Computed values

K<sub>2</sub>SbTe<sub>3</sub> (space group No. 129)
functional: r²SCAN+rVV10, from the Fermi surface
average plasma frequency: 6.80 eV

CrB-type calcium monosilicide (space group No. 63)
functional: r²SCAN, from the Fermi surface
average plasma frequency: 2.71 eV

RhIrAl<sub>2</sub> (space group No. 123)
functional: r²SCAN, from the Fermi surface
average plasma frequency: 4.54 eV

TiNb2Re (space group F-43m)
functional: r²SCAN, from the Fermi surface
average plasma frequency: 7.15 eV

ScFeAl<sub>5</sub> (space group No. 123)
functional: r²SCAN, from the Fermi surface
average plasma frequency: 2.57 eV

NiAs-type nickel(II) telluride
functional: r²SCAN+rVV10, from the Fermi surface
average plasma frequency: 5.50 eV

LiMnSe2 (space group P-3m1)
functional: r²SCAN, from the Fermi surface
average plasma frequency: 2.73 eV

Li<sub>2</sub>RhIr (space group No. 62)
functional: r²SCAN+rVV10, from the Fermi surface
average plasma frequency: 7.24 eV